Simulation summary

Hf0.5Zr0.5O2 with the monoclinic P21/c structure, Mg acceptors on 3.12% of the cation sublattice, O-site vacancies (1.56%) providing charge compensation, clamped to the polar phase's (111) plane at +3% biaxial strain, in its own lowest orientation, one quasi-random Zr16Hf15MgO63 cell | HSE06 on r2SCAN+rVV10 geometries (remark: not checked against measurements) | computed band gap (counting any defect levels): 5.3 eV
bare alpha-Al2O3 (0001), surface Al atom (bonded to H and 3 O; 0.6 Å above the adsorbate-free surface's top heavy atom) beside reacted trisilylamine (split into H8NSi3 (on Al and O) and H (on Al)), coverage 0.73 per nm² | PBEsol ΔSCF on r2SCAN+rVV10 geometries (remark: its lab check passed, but had no case like this; other products may be lower) | core-level Al 2p3/2 binding-energy shift (relative to the substrate's own line): -0.92 eV
gas-phase dissociation LaCl2(OMe)⁻ → LaCl(OMe) + Cl⁻ | ωB97M-V//ωB97X-D3(BJ) (remark: not checked against measurements) | dissociation energy at 0 K: 2.74 eV
clean amorphous InGaZnO4, surface Ga atom (bonded to 3 O, and to C of the adsorbate; 1.5 Å below the adsorbate-free surface's top heavy atom) beside reacted GaMe3 (split into C2H6Ga (on O) and CH3 (on Ga)), coverage 0.86 per nm² | r2SCAN+rVV10 (remark: one small patch, and a learned potential made the glass; other products may be lower) | shortest bond length Ga-O: 1.84 Å | longest bond length Ga-O: 1.92 Å | bond length Ga-C (to the adsorbate): 1.96 Å
monoclinic Ga2O3, O_i–O_i, charge 0, on the O site with 3 Ga at 1.84 to 1.94 Å, atom: O with 1 O at 1.47 Å and 1 Ga at 1.89 Å, part of the defect | DFT-r2SCAN | Bader charge of O (ground state): -0.66 e
amorphous phase of In-Ga-Zn-O with 3:1:1 cation stoichiometry, O atom (neighbours Ga at 1.95 Å (which has 5 O), Zn at 2.00 Å (4 O), In at 2.10 Å (5 O), In at 2.35 Å (6 O)), defect-free, quenched sample 2, 1 eV broadening, energy scale calibrated to ZnO's measured peak | LAK with a full core hole on r2SCAN geometries (remark: such values missed their lab check; a learned potential made the glass) | onset of the O K-edge absorption (where the cross-section reaches 0.25 Mb): 532.12 eV | centroid of the O K-edge absorption (over 528 to 548 eV): 538.45 eV | peak energy of the O K-edge absorption (1st of 2 peaks): 534.5 eV | peak energy of the O K-edge absorption (2nd of 2 peaks): 539.1 eV
SiH3(NMe2) adsorbed on bare Si(100), with buckled dimers (p(2×2)), coverage 0.85 per nm², intact | r2SCAN+rVV10 in VASP (remark: this method missed its lab check; at best metastable, as a reacted form is lower in r2SCAN+rVV10) | adsorption energy (negative if bound): -1.82 eV
α-quartz SiO2, H_i–V_Si, charge +1, spin 1, about C1 symmetry, nucleus: O with 1 O at 1.21 Å, part of the defect and with the most spin | DFT-HSE06 | principal ¹⁷O hyperfine value (smallest in size): 59.2 MHz | principal ¹⁷O hyperfine value (middle in size): -83.7 MHz | principal ¹⁷O hyperfine value (largest in size): -84.7 MHz | core-polarization part of the isotropic ¹⁷O hyperfine coupling: 77.4 MHz